Calculated properties

Q: What does optB88-vdW give for InAu$_2$Sb in P1?
A: The density of states within about 0.4 eV of the Fermi energy is 0.387 states/eV per atom.

Q: What does r2SCAN+D3(BJ) give for WReS3Te in P3m1 (+3.38% shear strain between [0001] and [1-100])?
A: The frequency of the lowest Γ-point optical mode (negative values denote imaginary frequencies) is 18.12 cm-1.

Q: What does PET-OMAD-S (machine-learned potential) give for LiO in P-62m (+1% uniaxial strain along [1-100])?
A: The strain energy is 0.350 meV per atom and the σ (uniaxial, tension positive) is 1.395 GPa.

Q: What does DFT-PBEsol give for CaPtGeSi$_2$ in I4mm?
A: The formation energy per atom is -0.68 eV per atom.

Q: What does DFT-PBEsol give for SrLaO$_4$ in Cm (under biaxial strain of +2.25% in the (100) plane, other dimensions fixed)?
A: The frequency of the lowest Γ-point optical mode (negative values denote imaginary frequencies) is 97.99 cm-1.

Q: What does PBEsol+SOC give for YPd2Al3 in P6/mmm?
A: The density of states within about 0.2 eV of the Fermi energy is 0.427 states/eV per atom.

Task: estimate the vdW-DF2 result for BaAuP in I41md (remark: doubtful: this method may have relaxed the cell to another structure than the given one).
Answer: volume per atom 29.7 Å³ per atom

Task: estimate the rSCAN result for BaAg$_2$P$_2$ in I4/mmm (using the BaCu$_2$P$_2$ cell parameters).
Answer: density of states within about 0.2 eV of the Fermi energy 0.457 states/eV per atom

Task: estimate the DFT-r2SCAN result for Li$_2$Ga in Cmcm (+1% [010] uniaxial strain).
Answer: longest Ga bond length in the first coordination shell 3.197 angstrom and mean strain normal to the load axis -0.212 %

Task: estimate the DFT-PBEsol result for GaB2NAs2 in P3m1 (at 6 GPa).
Answer: volume per atom 12.6 Å³ per atom

Q: What does WC give for Ba$_3$OS$_2$ in P$\bar{3}$m1?
A: The effective mass of electrons is 0.46 m_0.

Q: What does N12 give for Ga$_2$Al$_5$As$_4$Sb$_3$ in R3m?
A: The formation energy per atom is -0.18 eV per atom.

Q: What does DFT-PBEsol give for BaAgGa$_6$ in P4/mmm?
A: The formation energy per atom is -0.33 eV per atom.

Q: What does MS2 give for NaScTe$_2$ in P$\bar{3}$m1?
A: The formation energy per atom is -1.28 eV per atom.

Task: estimate the mTASK result for In2GaPAs2 in Imm2.
Answer: calculated band-gap energy 1.08 eV

Task: estimate the DFT-r2SCAN result for Mg$_2$ZnCdTe$_4$ in Pm ((001) in-plane biaxial strain of +1.2%).
Answer: longest Cd bond length in the first coordination shell 2.861 angstrom and strain along the (001) plane normal -1.106 %